Formula, System, Functional, Remark, Result
"Pb-doped, O-deficient tetragonal Hf0.5Zr0.5O2 (P42/nmc) with Pb on 9.38% of cation sites and compensating vacancies on 4.69% of O sites", "fully relaxed, single Zr15Hf14Pb3O61 SQS", HSE06, "not checked against measurements; the tetragonal cell is distorted, and is tetragonal only on average", calculated band gap (counting any defect levels) 4.38 eV
bare Mo(110), "N atom (in C2H6N; bonded to 2 C, and to 2 Mo of the surface) of reacted Ta(NMe2)5 (split into C8H24N4Ta (on Mo) and C2H6N (on Mo)), coverage 0.89 per nm²", r²SCAN ΔSCF on r²SCAN+rVV10 geometries, "its lab check passed, but had no case like this; other products may be lower", nitrogen 1s electron binding energy below the Fermi level after calibration against a single experimental peak 398.48 eV